DFT results

rock-salt NaBr [Fm$\bar{3}$m] | LAK | electron effective mass: 0.33 m_0